Task: estimate the PBEsol + Boltzmann transport with a constant mean free path result for SrGe2 [P-3m1] (r2SCAN structure) (remark: not checked against measurements).
Answer: orbital MR (B ⊥ I, Bλ = 100 T nm, three-axis average) 2.6 %, orbital MR (B ⊥ I, Bλ = 1000 T nm, three-axis average) 110 %, longitudinal Lorentz-force magnetoresistance Δρ/ρ0 (three-axis mean, B × mean free path = 100 T nm) 1.1 % and longitudinal Lorentz-force magnetoresistance Δρ/ρ0 (three-axis mean, B × mean free path = 1000 T nm) 33 %

Q: What does transition-state theory on rev-vdW-DF2//r2SCAN+rVV10 give for the reaction HfCp2Cl2 → Hf(C5H5)2Cl* + Cl* (opening one of the surface's Si-Si bonds; HfCp2Cl2 = dichlorobis(cyclopentadienyl)hafnium) on Si(100)-(2×1) with H-Si-Si-H surface dimers (one H per dimer atom) (A = 1.18 nm², P = 10 Pa) (remark: this method missed its lab check on sticking probabilities; a lower path may exist; the saddle may be that of another motion; with estimated vibrations)?
A: The log10(k/s⁻¹) from the adsorbed state at 250 °C is -7.9.

Task: estimate the HSE06 on r2SCAN geometries result for an H atom (neighbours In at 1.79 Å (which has 5 O), In at 2.18 Å (5 O); nearest O at 2.76 and 2.79 Å) at an O vacancy holding two H (charge +2; as one H on metal and a hydroxyl; the missing O was bonded to 3 In and 1 Zn; nearest metals In at 2.0 Å, In at 2.3 Å, In at 2.4 Å, Zn at 2.4 Å and Zn at 3.0 Å) in amorphous InGaZnO4 (remark: such values missed their lab check, which had only other elements; a learned potential made the glass).
Answer: ²H quadrupole coupling constant C_Q 0.058 MHz and electric field gradient asymmetry parameter 0.09

Task: estimate the HSE06 result for polar orthorhombic (Pca21) HfO2 with Y on 12.5% of the cation sites, Si on 6.25% of the cation sites and compensating vacancies on 3.12% of the O sites (stress-free, one quasi-random Hf26Y4Si2O62 cell) (remark: not checked against measurements; the polar phase is strongly distorted).
Answer: computed energy band gap (counting any defect levels) 5.76 eV

Task: estimate the ωB97M-V/C-PCM//B3LYP-D4 result for the aqueous cleavage of the Si-Br bond of SiH3-Br by acid hydrolysis with H3O⁺ (3 further explicit waters, etchant at 1 mol/L, associative path) (remark: this method missed its lab check; the change with temperature is unreliable; rough, as its top isn't a saddle; probably too high, as the hydronium must stay beside the bond).
Answer: log10 k (Eyring, per bond, k in s⁻¹, 80 °C, 1 M etchant) 2.1 and log10 k (Eyring, per bond, k in s⁻¹, 160 °C, 1 M etchant) 2.5

Q: What does ωB97M-V without VV10//ωB97X-D3(BJ) give for gaseous SeCl(NH2) (name: amidochloroselenium)?
A: The electric dipole moment is 1.97 D.

Task: estimate the r2SCAN+rVV10 result for regular Zn-O bond near the a-HfO2/a-InGaZn4O7 interface (1.9 Å into the amorphous InGaZn4O7 from interface 2, total charge 0, reaction: Zn-O + H2O → Zn-OH + H-O) (remark: one path at one site in one model; not checked against measurements).
Answer: energy change from the isolated neutral site and gaseous H2O to the initial state -0.84 eV, relative energy of the transition state (zero: separated neutral site and H2O gas molecule) 0.00 eV and final-state energy relative to the isolated neutral site and gas-phase H2O -0.37 eV

Task: estimate the r2SCAN+rVV10 result for a cluster of 3 Mo atoms on a MoTe2 monolayer (lowest-energy isomer identified, without surface reaction) (remark: this method missed its lab check; an atom lies within the surface; includes the cost of raising sunken adatoms to the surface; the flat form isn't level).
Answer: average adatom–adatom binding energy per atom of the cluster, isolated-adatom reference (positive = attractive) -0.85 eV

Task: estimate the r2SCAN+rVV10 result for 180° domain wall on (010) in ferroelectric orthorhombic Pca2_1 HfO2 with La substituted for Hf at the wall (defect of charge -1 at (0, 0, 0) in paraelectric parent coordinates, one per 106 Å² of Pbca-like wall, tetragonal pattern inverted, polar layers unshifted) (remark: not checked against measurements; uncorrected for its images' field, which can attract the wall).
Answer: defect binding energy at the domain wall, where positive values favour binding 0.088 eV and magnitude of the defect energy difference between the two domains 0.000 eV

Q: What does LAK on r2SCAN geometries give for an O atom (bonded to 4 In; 3.14 Å from the defect) at an O vacancy (charge 0; the missing O was bonded to 4 In; nearest metals In at 2.0 Å, In at 2.0 Å, In at 2.4 Å, In at 2.7 Å and In at 4.0 Å) in amorphous In2O3 (remark: such values missed their lab check; a learned potential made the glass; it may ionize in a larger cell)?
A: The ¹⁷O C_Q is 0.80 MHz.

Q: What does RPBE give for a substitutional N impurity adjacent to a substitutional P impurity in diamond-cubic Ge [Fd-3m, #227] (at the measured lattice, charge 0, C3v symmetry, local vibrational mode: the 3rd highest of 3)?
A: The ω_harm (64-site cell, 1 k-point) is 303 cm-1.

Task: estimate the r²SCAN result for a C dangling bond with three Si neighbors and an added H atom near the polar 4H-SiC/SiO2 interface (depth 0.9 Å in the 4H-SiC, SiO2 on C-face (000-1), interface 2) (remark: one site in one model; this method missed its lab check).
Answer: C–H bond length in charge state 0 1.098 Å, harmonic C–H stretching wavenumber in charge state 0 3018 cm-1, C-H stretching-mode wavenumber including anharmonicity, charge state 0 2899 cm-1, harmonic C-D bond-stretching wavenumber, charge state q = 0 2216 cm-1 and anharmonic C-D stretching frequency, charge state 0 2151 cm-1

Task: estimate the rev-vdW-DF2 result for CCHCHCHCHC adsorbed on Ru(10-11).
Answer: Bader net charge Q_ads -1.34 e, ΔΦ_ads at an area of 0.93 nm² per adsorbate -0.75 eV and highest adsorbate normal-mode frequency (harmonic approximation) 3071 cm-1

Task: estimate the PBEsol result for a substitutional P impurity at the Si site adjacent to a Si monovacancy in 4H-CSi (in the lowest-energy configuration along its migration path) (remark: a rival form or path lies close; the supercell may bias an open shell's anisotropy; not checked against measurements).
Answer: lowest principal value of the defect elastic dipole, q = -2, Fermi energy at the valence-band maximum (expansion positive) -6.2 eV, median eigenvalue of Pij for q = -2 and EF = Ev (positive = lattice expansion) 1.8 eV and largest principal value of the elastic dipole tensor in charge state -2 with the Fermi level at the VBM (positive for lattice expansion) 7.0 eV

Task: estimate the harmonic transition-state theory on optB88-vdW//rev-vdW-DF2 result for the surface reaction CH3CH(CH3)NCCHN_ads → CH3C(CH3)NCCHN_ads + H_ads on CoAl(110), Al/Co termination (remark: the same calculation in rev-vdW-DF2 missed its lab check on barriers).
Answer: log10 k_fwd (s⁻¹) at 200 °C 5.9, log10 k_fwd (s⁻¹) at 300 °C 7.1, log10 k_fwd (s⁻¹) at 400 °C 7.9 and log10 of the site-normalized backward rate constant in s⁻¹ at unit coverages, 300 °C 0.7

Task: estimate the harmonic transition-state theory on RPBE//rev-vdW-DF2 result for the reaction TiCpNCl2* → TiCpCl2* + N* on N/Ti-terminated TiN(100) (remark: DFT didn't follow the whole path).
Answer: log10 k_fwd (s⁻¹) at 200 °C -16.2, log10 k_fwd (s⁻¹) at 300 °C -11.4, log10 k_fwd (s⁻¹) at 400 °C -8.0 and log10 of the site-normalized backward rate constant in s⁻¹ at unit coverages, 300 °C 9.4

Task: estimate the r²SCAN result for an In atom (with a share of the trapped electrons; neighbours O at 2.19, 2.19, 2.20 and 2.37 Å; nearest metal In at 2.85 Å; 2.05 Å from the defect) at an O vacancy (charge 0; the missing O was bonded to 4 In; nearest metals In at 1.9 Å, In at 2.0 Å, In at 2.6 Å, In at 2.6 Å and In at 3.6 Å) in amorphous phase of In-Ga-Zn-O with 3:1:1 cation stoichiometry (remark: a learned potential made the glass).
Answer: gain ΔNs in sphere-integrated s-state occupation, referenced to the same atom in the defect-free system 0.11

Task: estimate the binary-encounter-Bethe (BEB) theory on Hartree-Fock orbitals with an ωB97M-V threshold result for gaseous CuCp(py) (name: (cyclopentadienyl)(pyridine)copper) (remark: not checked against measurements; its ionization threshold is unsure; Hartree-Fock's electronic state may differ from DFT's).
Answer: ⟨σ_ion v⟩ for Maxwellian electrons at kT_e = 2 eV 2.1e-15 m³/s, ⟨σ_ion v⟩ for Maxwellian electrons at kT_e = 3 eV 9.7e-15 m³/s, ⟨σ_ion v⟩ for Maxwellian electrons at kT_e = 5 eV 4.3e-14 m³/s and ⟨σ_ion v⟩ for Maxwellian electrons at kT_e = 10 eV 1.9e-13 m³/s

Task: estimate the ωB97M-V//ωB97X-D3(BJ) result for the gas-phase dissociative ionization e⁻ + SnMe3(OH) → SnMe2(OH)⁺ + CH3 + 2 e⁻ (remark: not checked against measurements).
Answer: thermochemical reaction threshold ΔE(0 K) 9.55 eV

Q: What does PBEsol ΔSCF on r2SCAN+rVV10 geometries give for a C atom (in C2H6Ga; bonded to 3 H and Ga, and to Ti of the surface; one of 2 alike) of reacted GaMe3 (split into C2H6Ga (on Si and Ti) and CH3 (on Si and Ti)) on bare TiSi2 (001) substrate (C54 phase) (surface concentration Γ = 0.64 nm⁻²) (remark: its lab check passed, but had no case like this; the thin slab distorts; the surface is metastable, as it has a lower form; other products may be lower)?
A: The C 1s binding energy (referenced to the Fermi level, calibrated to one measured line) is 284.50 eV.

Q: What does r2SCAN+rVV10 give for the reaction Hf(NMe2)4 → C8H23HfN4* + H* (by C-H scission; Hf(NMe2)4 = tetrakis(dimethylamido)hafnium) on clean platinum (111) surface (1.07 nm² supercell) (remark: this method missed its lab check on barriers; its electronic state is in doubt)?
A: The activation energy from the adsorbed state is 0.75 eV and the transition-state energy relative to the separated reactants is -3.52 eV.

Task: estimate the r2SCAN+rVV10 on rescaled rev-vdW-DF2 geometries result for subsurface interstitial H under the Si-terminated PtSi(011) surface (axes b < a < c, 1.3 H atoms/nm², most stable site up to 2.37 Å deep) (remark: the same calculation in rev-vdW-DF2 missed its lab check on pure metals; a host atom moved far off its site).
Answer: E_abs(H) vs. ½ H2(g) (exothermic if < 0) 0.83 eV

Q: What does HSE06 on r2SCAN+rVV10 geometries give for zinc blende AlN with Mg on 4.17% of the cation sites and Ti on 4.17% of the cation sites (stress-free, one quasi-random Al44Mg2Ti2N48 cell) (remark: not checked against measurements)?
A: The highest occupied level relative to that of the wurtzite phase, aligned at the anions is 0.54 eV and the conduction-band offset relative to the wurtzite phase, aligned at the anions is -0.49 eV.

Q: What does ωB97M-V/SMD//B3LYP-D4 with no outer waters give for the reaction [Al(H2O)6]³⁺ + CHO2⁻ ⇌ [Al(CHO2)(H2O)5]²⁺ + H2O in aqueous solution (ligand, in any protonation state: formate) (remark: this method missed its lab check; the method's mean absolute error on like measurements is 8.1 log units)?
A: The log10 of the association constant at 25 °C is 11.4 and the standard Gibbs energy of reaction (ΔrG°) at 25 °C is -65.2 kJ/mol.